DFT results

* one Ta adatom at the A step of Os(0001), the step with a square microfacet: RPBE energy at the lower step edge relative to the terrace -1.415 eV
* individual Pd adatom at the Zn(0001) B-step with triangular microfacets: RPBE (remark: a lower site may have been missed; the adatom is metastable, as it's lower once it enters or rearranges the surface) energy at the lower step edge relative to the terrace -0.533 eV